Computed values

crystal  space group  functional  calculated band gap E_g [eV]  measured
Cu2HgSnSe2S2  C2  HSE06  0.51  -
Sr3PtSn2O9  #14  HSE06  2.80  -
Zn2SiS4  C2221  HSEsol  3.71  -
RbNaAgSbSe4  #82  r2SCAN+rVV10  1.13  -
GaSnBi2  #122  r2SCAN+rVV10  0.00  -
RbBa3V2ReO12  #164  HSE06  4.29  -
brownmillerite (tetracalcium aluminoferrite)  -  r2SCAN+U  2.51  -
Zr4Ti2SnTcSe16  #12  HSE06  0.30  -
HfO2 (hafnium oxide)  #137  HSE06  6.34  HfO2 (phase not stated): band gap = 6.0 eV (gate oxide)
BaPoO3  #62  HSE06  0.45  -
La3TaS7  #173  HSE06  2.40  -
Rb2SnTe5  #140  G0W0 with spin-orbit coupling  1.14  -
(COS)(CO2)5  #4  HSE06  6.32  -
AlMoO4  #12  HSE06  2.17  -
Pb2UO5  Pbcn  HSE06+D3  3.10  -
Li2VF6  #148  HSE06  3.29  -
UO2(SO4) (uranyl sulfate)  #12  HSE06  4.09  -
PdIn2O4  #14  HSE06  2.04  -
Li2HgZnGa2S6  #5  HSE06  2.91  -
alpha-Ga2O3  R-3c  an optimally tuned hybrid with spin-orbit coupling  5.35  band gap = 5.1 eV (α, corundum)
Mg3W2Mo2N8H2  #164  r2SCAN+rVV10  0.63  -
YCu2O4  #15  r2SCAN+U  0.77  -
Mg10Sb2Te7  #166  HSE06  0.94  -
TlBa2TaO6  #225  HSE06  3.95  -